HSE06 predicts that Ir incorporated on the Ti sublattice in rutile TiO2 [P4_2/mnm] (remark: spin-orbit coupling matters here, and is left out; less sure for a partly filled d or f shell; the host's gap is unsure) has an ε(3+/2+) − E_v of 0.38 eV, an E_c − ε(3+/2+) of 3.03 eV, an ε(2+/1+) − E_v of 1.00 eV, an E_c − ε(2+/1+) of 2.41 eV, an ε(1+/0) − E_v of 1.54 eV and an E_c − ε(1+/0) of 1.87 eV.

G₀W₀@r2SCAN + r2SCAN+rVV10 relaxation energies predicts that P on Mo's site in 2H-MoSe2 [P63/mmc] (remark: a less sure level; not converged with the cell's size; not checked against measurements) has an ε(0/1-) − E_v of 0.49 eV.

r2SCAN with HSE06 band edges predicts that Si incorporated on the O sublattice in baddeleyite-type HfO2 (Wyckoff 4e, neighbour shell 3 × Hf + 1 × O, d_avg = 2.19 Å) (remark: the host's gap may be too narrow) has an ε(2+/0) − E_v of 4.20 eV and an E_c − ε(2+/0) of 1.49 eV.

G₀W₀@r2SCAN + r2SCAN relaxation energies gives Ge incorporated on the Si sublattice in alpha-Si3N4 (6c Wyckoff site, 4 N neighbors, mean distance 1.74 Å) (remark: the host's gap may be too narrow; not converged with the cell's size; not checked against measurements) an ε(0/2-) − E_v of 5.36 eV.

r2SCAN with HSE06 band edges predicts that Cu incorporated on the Mg sublattice in Al2MgO4 spinel [Fd-3m] (remark: less sure for a partly filled d or f shell; the carriers may be the host's own; a charge may not be stable; the host's gap may be too narrow; this method missed its lab check) has an ε(2+/1+) − E_v of 0.60 eV and an E_c − ε(2+/1+) of 6.58 eV.

G₀W₀@r2SCAN + r2SCAN+rVV10 relaxation energies predicts that Sn incorporated on the Cd sublattice in hexagonal CdS (remark: a charge may not be stable; not converged with the cell's size; not checked against measurements) has an ε(2+/1+) − E_v of 1.57 eV and an ε(1+/0) − E_v of 1.69 eV.

DD-RSH-CAM predicts that a Ru interstitial in bromellite (BeO) (remark: a lower state may be missing; less sure for a partly filled d or f shell; an unsure finite-size correction; the carriers may be the host's own; a charge may not be stable; the host's gap may be too wide; this method missed its lab check) has an ε(5+/4+) − E_v of 0.79 eV and an E_c − ε(5+/4+) of 10.88 eV.

G₀W₀@r2SCAN + r2SCAN relaxation energies predicts that a B interstitial in 4H-SiC (remark: a lower state may be missing; the host's gap may be too narrow; not converged with the cell's size; not checked against measurements) has an ε(2+/1+) − E_v of 1.54 eV.

G₀W₀@r2SCAN + r2SCAN+rVV10 relaxation energies predicts that a N interstitial in 2H-WSe2 (remark: not converged with the cell's size; a lower state may be missing; not checked against measurements) has an ε(1+/0) − E_v of 0.10 eV.

rev-vdW-DF2 gives Ti on Zr's site in free-standing monolayer 1T-ZrSe2 (remark: such values missed their lab check) an ε(0/1-) − E_v of 0.54 eV, an E_c − ε(0/1-) of -0.08 eV and a Fermi-level position of the 0/-1 charge-state transition, with the vacuum level as zero of -5.22 eV.

r2SCAN+rVV10 with HSE06 band edges + a polaron self-interaction correction gives As incorporated on the N sublattice in hexagonal BN (remark: may be too deep; the host's gap may be too narrow) an ε(1+/0) − E_v of 0.81 eV and an E_c − ε(1+/0) of 4.71 eV.

DD-RSH-CAM predicts that Sn incorporated on the Ge sublattice in rutile GeO2 [P4_2/mnm] (remark: a charge may not be stable; the host's gap may be too wide) has an ε(2+/0) − E_v of 0.08 eV and an E_c − ε(2+/0) of 5.16 eV.

G₀W₀@r2SCAN + r2SCAN relaxation energies gives Mn incorporated on the Zr sublattice in t-ZrO2 (remark: less sure for a partly filled d or f shell; a charge may not be stable; the host's gap may be too narrow; a doubtful quasiparticle; not converged with the cell's size; not checked against measurements) an ε(3+/2+) − E_v of 0.69 eV.

DD-RSH-CAM predicts that Br on Si's site in diamond cubic Si [Fd-3m] (remark: a charge may not be stable) has an ε(2+/1+) − E_v of 0.19 eV and an E_c − ε(2+/1+) of 0.89 eV.

DD-RSH-CAM gives a W interstitial in ceria (CeO2) [Fm-3m] (remark: a lower state may be missing; spin-orbit coupling matters here, and is left out; less sure for a partly filled d or f shell; r2SCAN misplaces the host's 4f levels; a charge may not be stable; this method missed its lab check) an ε(5+/4+) − E_v of 2.15 eV, an E_c − ε(5+/4+) of 2.98 eV, an ε(4+/3+) − E_v of 2.64 eV, an E_c − ε(4+/3+) of 2.49 eV, an ε(3+/2+) − E_v of 2.67 eV and an E_c − ε(3+/2+) of 2.47 eV.

r2SCAN+rVV10 gives interstitial C inside the layer in free-standing monolayer 2H-WS2 (remark: the same atoms are lower as another defect; a charge between them is left out, and may be lower; an unsure charge correction; such values missed their lab check) an ε(0/2-) − E_v of 2.59 eV, an E_c − ε(0/2-) of -0.62 eV and a Fermi-level position of the 0/-2 charge-state transition, with the vacuum level as zero of -3.36 eV.

HSE06 predicts that substitutional defect Bi_Se in an unsupported 1T-PtSe2 sheet one monolayer thick (remark: such values missed their lab check) has an ε(1+/0) − E_v of 0.18 eV, an E_c − ε(1+/0) of 1.80 eV, a Fermi-level position of the +1/0 charge-state transition, with the vacuum level as zero of -5.95 eV, an ε(0/1-) − E_v of 0.91 eV, an E_c − ε(0/1-) of 1.07 eV and a Fermi-level position of the 0/-1 charge-state transition, with the vacuum level as zero of -5.22 eV.

DD-RSH-CAM predicts that a Ru interstitial in AlIn3As4 [P-43m] (chemically ordered alloy) (remark: a lower state may be missing; spin-orbit coupling matters here, and is left out; less sure for a partly filled d or f shell; this method missed its lab check) has an ε(1+/0) − E_v of 0.60 eV and an E_c − ε(1+/0) of 0.56 eV.

HSE06 predicts that B incorporated on the N sublattice in Al7GaN8 [Cm] (ordered alloy, site 4b, coordination 3 Al + 1 Ga, mean host bond length 1.90 Å) (remark: the host's gap may be too narrow) has an ε(1+/0) − E_v of 1.74 eV, an E_c − ε(1+/0) of 3.49 eV, an ε(0/1-) − E_v of 2.71 eV, an E_c − ε(0/1-) of 2.52 eV, an ε(1-/2-) − E_v of 3.58 eV and an E_c − ε(1-/2-) of 1.65 eV.

HSE06 + a hydrogenic model with r2SCAN's band mass gives Sc on Mg's site in MgZnO2 [Pmc21] (an ordered alloy) (remark: less sure for a partly filled d or f shell; the host's gap may be too narrow; this method missed its lab check) an ε(1+/0) − E_v of 3.78 eV and an E_c − ε(1+/0) of 0.08 eV.

HSE06 predicts that the in-layer Cr interstitial defect in free-standing ML 2H-MoS2 (remark: the same atoms are lower as another defect; such values missed their lab check) has an ε(1+/0) − E_v of 0.48 eV, an E_c − ε(1+/0) of 1.75 eV, a Fermi-level position of the +1/0 charge-state transition, with the vacuum level as zero of -5.90 eV, an ε(0/1-) − E_v of 1.86 eV, an E_c − ε(0/1-) of 0.37 eV and a Fermi-level position of the 0/-1 charge-state transition, with the vacuum level as zero of -4.52 eV.

G₀W₀@r2SCAN + r2SCAN relaxation energies predicts that an As interstitial in B4C [Cm] (remark: a lower state may be missing; a charge may not be stable; an unsure finite-size correction; the host's gap may be too narrow; the guest may have taken a host atom's site; not converged with the cell's size; not checked against measurements) has an ε(3+/2+) − E_v of 0.24 eV.

HSE06 gives Mn incorporated on the Ga sublattice complexed with the Ga vacancy in wurtzite GaN [P6_3mc] (net spin moment: 3 μB for charge -2, 4 μB for charge -3) an ε(2-/3-) − E_v of 2.32 eV and an E_c − ε(2-/3-) of 0.89 eV.

HISS predicts that Hg incorporated on the Ga sublattice in ZnGaInO4 [P2/m] (cation-ordered structure, total magnetic moment 0 μB for q = +1 and 1 μB for q = 0) (remark: this method missed its lab check) has an ε(1+/0) − E_v of 0.71 eV and an E_c − ε(1+/0) of 3.33 eV.